Calculated properties

HSE06 gives the Ni$_{B}$ defect in c-boron nitride (most stable geometry for each charge state) (remark: not checked against measurements) a ΔE^f (q = 0, hydrostatic, ΔV/V$_0$ = -1.5%) of 328 meV, a ΔE^f (q = 0, hydrostatic, ΔV/V$_0$ = +1.5%) of -319 meV, a ΔE$_f$ at -2% biaxial strain in the (001) plane, lowest-energy defect orientation, q = 0 of 675 meV, a ΔE$_f$ at +2% biaxial strain in the (001) plane, lowest-energy defect orientation, q = 0 of -666 meV, a change in defect formation energy at -1% strain under uniaxial stress along [110] for charge state 0, most favorable orientation of 169 meV and a change in defect formation energy at +1% strain under uniaxial stress along [110] for charge state 0, most favorable orientation of -170 meV.
transition-state theory on ωB97M-V//r²SCAN+rVV10 gives the reaction Ru(tmm)(CO)3 → Ru(tmm)(CO)2* + CO (Ru(tmm)(CO)3 = tricarbonyl(trimethylenemethane)ruthenium) on (3 NH$_2$ + 1 NH$_3$) per 4 top Al atoms on AlN(0001) (1.00 nm² surface unit cell, gas-phase pressure of 10 Pa) (remark: r2SCAN+rVV10 missed its lab check on sticking probabilities; the polar slab has an unscreened field; the saddle may be that of another motion) an Arrhenius activation energy at 250 °C, relative to the adsorbed state of 2.02 eV, a log10 of the first-order rate constant for reaction of the adsorbed species, in s⁻¹, at 250 °C of -6.2, a log10(k$_{rev}$/s⁻¹) at 250 °C of 0.0 and a base-10 logarithm of the reactive sticking coefficient, 250 °C of -18.9.